First-principles data

crystal  system  functional  remark  core-level O 1s binding-energy shift (relative to its element's mean in the defect-free film) [eV]
amorphous In-Zn oxide (In:Zn = 5:1)  O atom (neighbours In at 2.13 Å (which has 5 O), In at 2.21 Å (5 O), In at 2.22 Å (6 O), In at 2.23 Å (6 O)), defect-free, quenched sample 7  r2SCAN ΔSCF  not checked against measurements; a learned potential made the glass  -0.05